Simulation summary

Task: estimate the ωB97M-V/SMD//B3LYP-D4 with 12 explicit outer waters result for [Cr(C2H7NO)(H2O)5]3+ (solvent: water) (octahedral, quartet, ligand bound by 1 alcohol O, protonated at amine N; ligand, in any protonation state: ethanolamine).
Answer: Σq_IAO(outer H2O) 0.73 e

Q: What does ωB97M-V/SMD//B3LYP-D4 with 12 explicit outer waters give for aqueous [In(C3H5NO2S)(H2O)4]⁺ (octahedral, singlet, ligand bound by 1 amine N and 1 thiol S; ligand, in any protonation state: L-cysteinate)?
A: The Σq_IAO(outer H2O) is 0.35 e.

Q: What does ωB97M-V/SMD//B3LYP-D4 with 12 explicit outer waters give for aqueous [Pt(C5H7O2)(H2O)2]⁺ (square planar, singlet, ligand bound by 2 carbonyl O; ligand, in any protonation state: acetylacetonate)?
A: The Σq_IAO(outer H2O) is 0.25 e.

Task: estimate the ωB97M-V/SMD//B3LYP-D4 with 12 explicit outer waters result for aqueous [Y(C3H2O4)(H2O)5]⁺ (capped trigonal prismatic, singlet, ligand bound by 2 carboxyl O; ligand, in any protonation state: malonate).
Answer: Σq_IAO(outer H2O) 0.32 e

Task: estimate the ωB97M-V/SMD//B3LYP-D4 with 12 explicit outer waters result for Ca(HO2)(H2O)6⁺ (aq) (dodecahedral, singlet, ligand bound by 1 O and 1 OH, protonated at coordinated O; ligand, in any protonation state: peroxide).
Answer: Σq_IAO(outer H2O) 0.31 e

Task: estimate the ωB97M-V/SMD//B3LYP-D4 with 12 explicit outer waters result for aqueous [VO(C3H2O4)(OH)(H2O)2] (octahedral, singlet, ligand bound by 2 carboxyl O; ligand, in any protonation state: malonate).
Answer: Σq_IAO(outer H2O) 0.14 e

Task: estimate the ωB97M-V/SMD//B3LYP-D4 with 12 explicit outer waters result for the neutral complex [VOF2(OH)(H2O)2] in water (oct., spin mult. 1) (remark: a species may have a lower form).
Answer: Σq_IAO(outer H2O) 0.21 e

Q: What does ωB97M-V/SMD//B3LYP-D4 with 12 explicit outer waters give for aqueous [Ga(C2H5O7P2)(OH)(H2O)2]⁻ (trigonal bipyramidal, singlet, ligand bound by 2 phosphoryl O, protonated at alcohol O and phosphoryl O; ligand, in any protonation state: 1-hydroxyethane-1,1-diphosphonate)?
A: The Σq_IAO(outer H2O) is -0.21 e.

Q: What does ωB97M-V/SMD//B3LYP-D4 with 12 explicit outer waters give for the neutral complex [MoCl2(OH)(H2O)3] in water (oct., spin mult. 4)?
A: The Σq_IAO(outer H2O) is 0.17 e.

Q: What does ωB97M-V/SMD//B3LYP-D4 with 12 explicit outer waters give for Cu(C6H5O2)(H2O)3⁺ (aq) (square pyramidal, doublet, ligand bound by 1 phenolic O and 1 phenolic OH, protonated at coordinated phenolic O; ligand, in any protonation state: catecholate) (remark: a structure keeps a stray imaginary mode)?
A: The Σq_IAO(outer H2O) is 0.40 e.

Q: What does ωB97M-V/SMD//B3LYP-D4 with 12 explicit outer waters give for AgCl2⁻ (aq) (linear, S = 0)?
A: The Σq_IAO(outer H2O) is -0.23 e.

Task: estimate the ωB97M-V/SMD//B3LYP-D4 with 12 explicit outer waters result for RuF(OH)3(H2O)2⁻ (aq) (octahedral, one unpaired electron).
Answer: Σq_IAO(outer H2O) -0.42 e

Q: What does ωB97M-V/SMD//B3LYP-D4 with 12 explicit outer waters give for [Al(H2NSO3)(H2O)5]²⁺(aq) (octahedral, singlet, ligand bound by 1 sulfuryl O; ligand, in any protonation state: sulfamate)?
A: The Σq_IAO(outer H2O) is 0.77 e.

Task: estimate the ωB97M-V/SMD//B3LYP-D4 with 12 explicit outer waters result for the neutral complex [Co(HO2)2(H2O)3] in water (trigonal bipyramidal, quartet, ligand bound by 2 O, protonated at O ×2; ligand, in any protonation state: peroxide).
Answer: Σq_IAO(outer H2O) -0.03 e

Task: estimate the ωB97M-V/SMD//B3LYP-D4 with 12 explicit outer waters result for the neutral complex [GeF2(OH)2(H2O)2] in water (oct., spin mult. 1).
Answer: Σq_IAO(outer H2O) 0.15 e

Q: What does ωB97M-V/SMD//B3LYP-D4 with 12 explicit outer waters give for aqueous [Cu(C4H13N3)(H2O)2]²⁺ (square pyramidal, doublet, ligand bound by 3 amine N; ligand, in any protonation state: diethylenetriamine)?
A: The Σq_IAO(outer H2O) is 0.31 e.

Q: What does ωB97M-V/SMD//B3LYP-D4 with 12 explicit outer waters give for the neutral complex [Hf(NO3)(OH)3(H2O)3] in water (capped octahedral, singlet, ligand bound by 1 O; ligand, in any protonation state: nitrate)?
A: The Σq_IAO(outer H2O) is -0.04 e.

Q: What does ωB97M-V/SMD//B3LYP-D4 with 12 explicit outer waters give for the neutral complex [Ni(C3H5NO2S)(H2O)3] in water (octahedral, triplet, ligand bound by 1 amine N, 1 carboxyl O and 1 thiol S; ligand, in any protonation state: L-cysteinate)?
A: The Σq_IAO(outer H2O) is -0.04 e.

Q: What does ωB97M-V/SMD//B3LYP-D4 with 12 explicit outer waters give for aqueous [Si(C4H4O5)(OH)2(H2O)] (trigonal bipyramidal, singlet, ligand bound by 1 alcohol O and 1 carboxyl O, protonated at carboxyl O; ligand, in any protonation state: L-malate)?
A: The Σq_IAO(outer H2O) is 0.13 e.

Task: estimate the ωB97M-V/SMD//B3LYP-D4 with 12 explicit outer waters result for aqueous [TaOCl(OH)4]²⁻ (octahedral, singlet).
Answer: Σq_IAO(outer H2O) -0.51 e

Q: What does ωB97M-V/SMD//B3LYP-D4 with 12 explicit outer waters give for aqueous [Ir(NH3)5(H2O)]⁴⁺ (octahedral, doublet)?
A: The Σq_IAO(outer H2O) is 0.86 e.

Q: What does ωB97M-V/SMD//B3LYP-D4 with 12 explicit outer waters give for [TiO(NH3)(H2O)4]²⁺(aq) (oct., spin mult. 1)?
A: The Σq_IAO(outer H2O) is 0.65 e.

Task: estimate the ωB97M-V/SMD//B3LYP-D4 with 12 explicit outer waters result for [Ni(C2H3N3)2(H2O)4]²⁺(aq) (octahedral, triplet, ligand bound by 2 ring N, protonated at ring N ×2; ligand, in any protonation state: 1,2,4-triazole).
Answer: Σq_IAO(outer H2O) 0.49 e

Task: estimate the ωB97M-V/SMD//B3LYP-D4 with 12 explicit outer waters result for Ce(H3SiO4)(OH)(H2O)6⁺ (aq) (square antiprismatic, doublet, ligand bound by 1 O, protonated at O ×3; ligand, in any protonation state: silicate).
Answer: Σq_IAO(outer H2O) 0.15 e

Task: estimate the ωB97M-V/SMD//B3LYP-D4 with 12 explicit outer waters result for the neutral complex [BaCl(OH)(H2O)7] in water (tricapped trigonal prismatic, singlet) (remark: a species often fell apart among outer waters).
Answer: Σq_IAO(outer H2O) 0.12 e

Q: What does ωB97M-V/SMD//B3LYP-D4 with 12 explicit outer waters give for aqueous [Cr(NH3)2(H2O)4]³⁺ (octahedral, quartet)?
A: The Σq_IAO(outer H2O) is 0.78 e.

Q: What does ωB97M-V/SMD//B3LYP-D4 with 12 explicit outer waters give for aqueous [Au(NH3)3(OH)]²⁺ (square planar, singlet)?
A: The Σq_IAO(outer H2O) is 0.29 e.

Task: estimate the ωB97M-V/SMD//B3LYP-D4 with 12 explicit outer waters result for aqueous [Ru(C6H4NO2)(H2O)4]²⁺ (octahedral, doublet, ligand bound by 1 carboxyl O and 1 ring N; ligand, in any protonation state: picolinate).
Answer: Σq_IAO(outer H2O) 0.64 e

Q: What does ωB97M-V/SMD//B3LYP-D4 with 12 explicit outer waters give for [Fe(C3H4N2)(H2O)5]3+ (solvent: water) (octahedral, sextet, ligand bound by 1 ring N, protonated at ring N; ligand, in any protonation state: imidazole)?
A: The Σq_IAO(outer H2O) is 0.86 e.

Task: estimate the ωB97M-V/SMD//B3LYP-D4 with 12 explicit outer waters result for [Hf(C2H3O2)(OH)(H2O)4]²⁺(aq) (pentagonal bipyramidal, singlet, ligand bound by 2 carboxyl O; ligand, in any protonation state: acetate).
Answer: Σq_IAO(outer H2O) 0.68 e

Q: What does ωB97M-V/SMD//B3LYP-D4 with 12 explicit outer waters give for the ZnF3(OH)(H2O)²⁻ ion in water solution (trigonal-bipyramidal coordination, total spin 0)?
A: The Σq_IAO(outer H2O) is -0.68 e.

Task: estimate the ωB97M-V/SMD//B3LYP-D4 with 12 explicit outer waters result for Zn(CH3O3S)(H2O)5⁺ (aq) (octahedral, singlet, ligand bound by 1 sulfuryl O; ligand, in any protonation state: methanesulfonate).
Answer: Σq_IAO(outer H2O) 0.28 e